Calculated properties

When tetragonal magnesium mercury cadmium telluride MgHg2Cd2Te5 (I-4m2) is calculated with r²SCAN+rVV10 shifted to the HSE06 gap, the long-wavelength index of refraction is 2.89, the ε_inf is 8.34, the n(589 nm) is 3.13, the long-wavelength birefringence is 0.041, the Δn(589 nm) is 0.039 and the optical absorption edge at 1 μm⁻¹ (direct transitions only) is 1.10 eV.
We ran r²SCAN on hexagonal GeTe2Ti6 (P-62m) and found that its bulk modulus B0 is 120 GPa.
When La3CuAg2In3 (P-62m) is calculated with r²SCAN, the abs(CQ) for Cu is 5.28 MHz, the frequency of the uppermost Cu NQR line is 2.64 MHz, the main component Vzz of the EFG tensor at Ag is 8.95 ×10²¹ V/m², the asymmetry parameter of the electric field gradient at Ag is 0.00, the main component Vzz of the EFG tensor at In is 6.68 ×10²¹ V/m² and the asymmetry parameter of the electric field gradient at In is 0.26.
We ran r²SCAN on monoclinic strontium gallium ruthenium oxide Sr6GaRu2O12 (C2/m) and found that its abs(CQ) for Ru is 34.1 MHz and its frequency of the uppermost Ru NQR line is 9.52 MHz.
When triclinic C13H15NO2 (P-1) is calculated with r²SCAN+rVV10, the 44 component of the elastic stiffness tensor in Voigt notation is 9.4 GPa, the 55 component of the elastic stiffness tensor in Voigt notation is 7.4 GPa, the 66 component of the elastic stiffness tensor in Voigt notation is 8.2 GPa, the 14 component of the elastic stiffness tensor in Voigt notation is 1.2 GPa, the 15 component of the elastic stiffness tensor in Voigt notation is 2.8 GPa and the 16 component of the elastic stiffness tensor in Voigt notation is 2.2 GPa.
When CsPbI3 (phase not stated) is measured, the refractive index is 2.46 (at 435 nm). When alpha-cesium lead iodide (Pm-3m) is calculated with r²SCAN+rVV10 shifted to the HSE06 gap, the long-wavelength index of refraction is 2.33, the ε_inf is 5.43, the n(589 nm) is 2.77, the optical absorption edge at 1 μm⁻¹ (direct transitions only) is 1.80 eV, the calculated absorption onset relative to the band gap is 0.04 eV and the optical absorption edge at 10 μm⁻¹ (direct transitions only) is 2.50 eV.
When Rb2Li2NpTe4 (C2/m) is calculated with r²SCAN+rVV10, the b-axis hole effective mass is 0.73 m_e, the a-axis hole mass mh,a is 1.8 m_e and the effective hole mass along the ab-plane normal is 15 m_e.
When orthorhombic La2PtCu5 intermetallic (Cmcm) is calculated with r²SCAN, the dNN(Cu–Cu) is 2.38 angstrom, the shortest Pt–Cu distance is 2.60 angstrom, the shortest La–Cu distance is 2.98 angstrom and the shortest La–Pt distance is 3.04 angstrom.